First-principles data

Formula  Space group  Case  Theory  Cleaving energy [J m-2]
TaSe2H  R3m  sheet, 2 layers  r2SCAN+D3(BJ)  0.43